When an F atom (in C4F6; bonded to C; F-C 1.31 Å; one of 2 alike) of reacted hexafluorobutadiene (inserted into a surface Si-O bond) on dried a-SiO2 with strained, exposed Si atoms and 1.4 free OH groups per nm² (coverage 0.69 per nm²) is calculated with r2SCAN ΔSCF on r2SCAN+rVV10 geometries (remark: not checked against measurements; one small patch, and a learned potential made the glass; the surface is metastable, as it has a lower form; other products may be lower), the core-level F 1s binding-energy shift (relative to F bonded to C in gaseous C4F6, 1.31 Å from its heavy neighbour) is -0.61 eV, the initial-state part of the F 1s shift (relative to F bonded to C in gaseous C4F6, 1.31 Å from its heavy neighbour) is -0.10 eV and the final-state (screening) part of the F 1s shift (relative to F bonded to C in gaseous C4F6, 1.31 Å from its heavy neighbour) is -0.51 eV. We ran HSE06 ΔSCF on r2SCAN+rVV10 geometries on an F atom (bonded to Al of the surface; 2.2 Å above the adsorbate-free surface's top heavy atom) of reacted WF6 (split into F4W (on Al and O) and 2 × F (on Al)) on clean α-Al2O3(0001) slab (coverage 0.73 per nm²) (remark: not checked against measurements; other products may be lower) and found that its core-level F 1s binding-energy shift (relative to F bonded to W in gaseous WF6) is -4.60 eV. We ran PBEsol ΔSCF on r2SCAN+rVV10 geometries on an F atom (bonded to W; one of 4 alike) of intact adsorbed WF6 on clean m-HfO2(-111) (coverage 0.76 per nm²) (remark: not checked against measurements; at best metastable, as a reacted form is lower) and found that its core-level F 1s binding-energy shift (relative to F bonded to W in gaseous WF6) is -2.99 eV.